Computed values

Task: estimate the r²SCAN result for Ag$_6$Hf$_3$TiZr$_2$ (Cmm2).
Answer: ρ$_{calc}$ 10.21 g/cm3, mean NN distance 2.855 Å, length of lattice vector a 4.836 Å, cell parameter along the b axis 14.53 Å, c lattice constant 6.542 Å and avg. distance from Zr to its 14 NNs 3.147 Å

Task: estimate the r²SCAN result for As$_4$Ca$_2$MgPd$_3$ (P$\bar{4}$m2).
Answer: N(E) within ~0.4 eV of E$_F$ 0.348 states/eV per atom

Task: estimate the GGA-PBEsol result for ruthenium substituting for rhodium (RuRh) in CrRh$_2$Sn (P4/mmm) (1 of 16 replaced).
Answer: N(E) within ~0.4 eV of E$_F$ 0.767 states/eV per atom, spin polarisation in the vicinity of the Fermi level 56.21 %, net spin magnetization integrated over the cell 27.55 μB and max. atomic spin moment m$_s$ 3.149 μB

Task: estimate the GGA-PBEsol result for Pb$_3$S$_4$Sn (0 1 0) (P2$_1$/m) (thickness t = 4.1 Å).
Answer: surface energy per unit area 0.2 J m-2

Q: What does HSE give for Mg3LaY2Ir3 (Amm2) (remark: doubtful: it includes the strain energy of another functional's geometry)?
A: The enthalpy of formation is -0.7 eV per atom.

Q: What does r2SCAN+rVV10 give for Na$_2$PS$_4$Tl (1 0 0) (I$\bar{4}$2m) (thickness t = 3.5 Å)?
A: The surface energy per unit area is 0.4 J m-2.

Task: estimate the optB88-vdW result for a 2D slab of HfS$_2$Te$_2$Zr (P2/m) (2 layers thick).
Answer: E$_{vac}$ − E$_F$ 5.2 eV

Q: What does r2SCAN+D3(BJ) give for a neutral germanium-on-silicon antisite defect (GeSi) in Ge$_2$IrLaSi (I4mm) (25 atoms per supercell)?
A: The N(E) within ~0.4 eV of E$_F$ is 0.298 states/eV per atom.

Q: What does MACE-MPA-0 (machine-learned potential) give for a neutral ytterbium-on-aluminum antisite defect (YbAl) (14-fold site) in Al$_8$Cu$_4$Yb (Immm) (26-atom cell, μ$_i$ = μ$_i$(pure element))?
A: The formation energy E$_f$ is 0.4 eV.

Task: estimate the HSE result for As$_4$Ga$_5$InP$_2$ (Pm) (remark: doubtful: it includes the strain energy of another functional's geometry).
Answer: alloy formation enthalpy from the Pm parent compounds In$_3$PAs$_2$ and Ga$_3$PAs$_2$ 14.32 meV/atom

Q: What does DFT-LDA give for a barium-on-rubidium substitution in AlLiRb2H6 (Fm-3m) (1 in 8)?
A: The calculated largest gap near E$_F$ is 2.092 eV and the calculated E$_{gap}$ (HOMO-LUMO) is 0.000 eV.

Q: What does HSE give for Au2FeCoF12 (P-1) (remark: doubtful: it includes the strain energy of another functional's geometry)?
A: The alloy formation enthalpy from the P$\bar{1}$ parent compounds AuCoF$_6$ and AuFeF$_6$ is -0.169 meV/atom.

Q: What does DFT-LDA give for the (110) surface of half-Heusler NiMnSb (F-43m) (4.1 Å film)?
A: The surface energy per unit area is 1.7 J m-2.

Q: What does r2SCAN+rVV10 give for CsK$_2$O$_4$Os (1 0 0) (I$\bar{4}$m2) (thickness t = 16.0 Å)?
A: The net spin moment is 0.1 μB per atom.

Q: What does DFT-LDA give for Heusler AlNi$_2$Ta (1 1 0) (thickness t = 12.6 Å)?
A: The N(E) within ~0.2 eV of E$_F$ is 0.648 states/eV per atom.

Q: What does r2SCAN+D3(BJ) give for bromine substituting for selenium (BrSe) (site 4 of 4) in Se$_4$SnZr (Cmc2$_1$) (1 of 24 replaced)?
A: The substitution energy E$_{sub}$ is -0.5 eV.

Task: estimate the HSE result for GaY$_3$Zn$_2$ (1 1 0) (P4/mmm) (thickness t = 7.5 Å).
Answer: E$_{vac}$ − E$_F$ 3.7 eV

Q: What does r²SCAN give for a neutral arsenic vacancy (VAs) (site 3 of 4) in Al$_4$As$_4$B$_3$P$_3$ (R3m) (56 atoms per supercell) (remark: doubtful: the result may have an error that comes from the set-up or the analysis)?
A: The average outward displacement of the defect's nearest neighbors is 0.248 Å.

Task: estimate the rVV10 result for a 2D slab of ClSV (C2/m) (number of layers: 1) (remark: doubtful: the cells may be in different spin or electronic states, so their differences needn't come from the stated change).
Answer: calculated E$_g$ 0.0 eV

Q: What does GGA-PBEsol give for Ag$_3$Al$_2$Zn$_3$ (0 1 0) (C2/m) (thickness t = 4.6 Å)?
A: The surface energy per unit area is 0.9 J m-2.

Q: What does r2SCAN+rVV10 give for a neutral scandium vacancy (VSc) in BCuSc (Cmcm) (30-atom cell, μ$_i$ = μ$_i$(pure element)) (remark: doubtful: it includes the strain energy of another functional's geometry)?
A: The formation energy E$_f$ is 4.5 eV.

Q: What does GGA-PBEsol give for the (100) surface of NaCoNi2O6 (C2/m) (9.3 Å film)?
A: The electron affinity (EA) is 6.2 eV.

Q: What does DFT-LDA give for the (110) surface of MgZrPtAg (F-43m) (9.3 Å film) (remark: doubtful: it includes the strain energy of another functional's geometry)?
A: The surface energy per unit area is 1.7 J m-2.

Q: What does r²SCAN give for Zr substituting for Ga in wolframite-type GaTaO4 (P2/c) (1 in 4)?
A: The length of lattice vector a is 4.658 Å, the cell parameter along the b axis is 5.626 Å, the c lattice constant is 5.049 Å, the ⟨d$_{NN}$⟩ (dopant site, 6-fold coordination) is 2.090 Å and the per-atom volume change ΔV/V$_0$ is 4.031 %.